With PBEsol ΔSCF on r2SCAN+rVV10 geometries, we obtain for a C atom (bonded to 3 H and C; one of 4 alike) of intact adsorbed Zr(NEtMe)4 on bare α-Al₂O₃ (0001) substrate (θ = 0.73 nm⁻²) (remark: not checked against measurements) a core-level C 1s binding-energy shift (relative to C bonded to 3 H and C in gaseous Zr(NEtMe)4) of -0.19 eV. Calculations on a C atom (in C9H24HfN3O3; bonded to 3 H and N; one of 3 alike) of the adsorbed product of the step O-Hf(NEtMe)3* + O3 → O-Hf(NEtMe)2(NMeCHMe-OOOH)* (earlier: Hf(NEtMe)4 binds at O-H and loses NEtMe as HNEtMe) on α-cristobalite SiO₂(101) slab with single (Q3) silanols at a coverage of 4.9 nm⁻² (θ = 0.61 nm⁻²) with HSE06 ΔSCF on r2SCAN+rVV10 geometries (remark: not checked against measurements; the product may have lower forms) yield a core-level C 1s binding-energy shift (relative to C bonded to 3 H and N in gaseous Hf(NEtMe)4, a mean over 4 such atoms) of 0.00 eV. With r2SCAN ΔSCF on r2SCAN+rVV10 geometries, we obtain for a C atom (in C16H40N4Ta, which has no bond to the surface; bonded to 3 H and C; one of 9 alike) of reacted Ta(NtBu)(NEt2)3 (turned into C16H40N4Ta (with H from the slab, with no bond to the surface)) on OH/NH-terminated β-Si₃N₄(0001) with 6.0 OH nm⁻² and 6.0 NH nm⁻² (θ = 0.67 nm⁻²) (remark: not checked against measurements; the surface is metastable, as it has a lower form; other products may be lower) a core-level C 1s binding-energy shift (relative to C bonded to 3 H and C in gaseous Ta(NtBu)(NEt2)3, a mean over 9 such atoms) of 0.89 eV, an initial-state part of the C 1s shift (relative to C bonded to 3 H and C in gaseous Ta(NtBu)(NEt2)3, a mean over 9 such atoms) of 1.48 eV and a final-state (screening) part of the C 1s shift (relative to C bonded to 3 H and C in gaseous Ta(NtBu)(NEt2)3, a mean over 9 such atoms) of -0.59 eV. Calculations on a C atom (in C5H7CuO2; bonded to 3 H and C; one of 2 alike) of the adsorbed product of the step Cu(acac)2 → Cu(acac)* + acac* on bare Al(111) (coverage 0.91 per nm²) with PBEsol ΔSCF on r2SCAN+rVV10 geometries (remark: not checked against measurements; the product may have lower forms) yield a core-level C 1s binding-energy shift (relative to C bonded to 4 H in gaseous CH4, after adding the adsorbate-free surface's work function) of -1.32 eV. With HSE06 ΔSCF on r2SCAN+rVV10 geometries, we obtain for a C atom (bonded to 3 H, and to Hf of the surface) of intact adsorbed AlMe3 on fluorinated monoclinic HfO₂(-111) surface (18.3 F/nm²) (θ = 0.76 nm⁻²) (remark: not checked against measurements; the surface is metastable, as it has a lower form; partly dissociated, with a bond stretched by over 18%; at best metastable, as a reacted form is lower; a bond of the surface opens) a core-level C 1s binding-energy shift (relative to C bonded to 3 H and Al in gaseous AlMe3) of 0.76 eV. With r2SCAN ΔSCF on r2SCAN+rVV10 geometries, we obtain for a C atom (in C3H8O2Ti; bonded to 3 H and C; one of 2 alike) of the adsorbed product of the step (O)2Ti(OiPr)2* + H2O → (O)2Ti(OH)(OiPr)* + iPrOH (earlier: Ti(OiPr)4 binds at O-H and loses OiPr as iPrOH, then the grafted group loses OiPr as iPrOH to another O-H) on surface-hydroxylated anatase TiO₂(001) (4.7 OH_t/nm²) (θ = 0.78 nm⁻²) (remark: not checked against measurements; the real surface's full reconstruction is left out; the product may have lower forms) a core-level C 1s binding-energy shift (relative to C bonded to 3 H and C in gaseous Ti(OiPr)4) of -0.35 eV, an initial-state part of the C 1s shift (relative to C bonded to 3 H and C in gaseous Ti(OiPr)4) of 0.46 eV and a final-state (screening) part of the C 1s shift (relative to C bonded to 3 H and C in gaseous Ti(OiPr)4) of -0.81 eV. Calculations on a C atom (bonded to H, N and 2 C; one of 2 alike) of intact adsorbed SiH3(NiPr2) on clean (100) surface of germanium with p(2×2) ordering of buckled dimers (θ = 0.78 nm⁻²) with PBEsol ΔSCF on r2SCAN+rVV10 geometries (remark: not checked against measurements) yield a core-level C 1s binding-energy shift (relative to C bonded to H, N and 2 C in gaseous SiH3(NiPr2)) of -0.42 eV.